the reaction Ru(CH2CHCHCH2)(PhEt)* + O* → Ru(CH2CHCHCH2)* + cyclo[C(CH2CH3)(O)CHCHCHCHCH]* on Ru(0001), PhEt: ethylbenzene by harmonic transition-state theory on r²SCAN+rVV10//rev-vdW-DF2 (remark: the same calculation in rev-vdW-DF2 missed its lab check on barriers; a bond is so stretched that an adsorbate may be little more than its pieces; the saddle is only one stage's, and another may be higher; a lower path, on which other bonds change too, may exist; the barrier may be far too high, as the path may not begin at the reactant's lowest pose; the path may not begin at the reactant's pose; DFT didn't follow the whole path) => log₁₀(k1/s⁻¹), forward step, per site with θ = 1 for each adsorbed reactant, T = 200 °C -11.3, log₁₀(k1/s⁻¹), forward step, per site with θ = 1 for each adsorbed reactant, T = 300 °C -7.1, log₁₀(k1/s⁻¹), forward step, per site with θ = 1 for each adsorbed reactant, T = 400 °C -4.2